Simulation summary

* amorphous SiO2 with 4.1 F/nm², ligand transfer F* + NbCl5 → Cl* + NbFCl4, which hands Cl to a top Si atom (originally bonded to 3 O and 1 F), 1.45 nm² supercell: ωB97M-V//r²SCAN+rVV10 (remark: r2SCAN+rVV10 missed its lab check on barriers; one patch of a glass that a learned potential made; the surface is metastable, as it has a lower form) activation energy from the adsorbed state 1.31 eV, transition-state energy relative to the separated reactants 0.57 eV, reverse barrier height referenced to the adsorbed products 0.78 eV, Ea,overall (largest rise from any state to a later one, incl. desorption) 1.31 eV
* otherwise clean Si(001)-2×1, reaction CH3* + H* → CH4(g) (recombinative desorption) at facing atoms of two dimer rows (Ge-CH3 and Ge-H), 2.36 nm² cell: HSE06-D3(BJ)//r²SCAN+rVV10 (remark: r2SCAN+rVV10 missed its lab check on barriers; a bare dimer is flat rather than buckled in some state; a state with two lone dangling bonds may have a lower, spin-polarized form) energy barrier 2.37 eV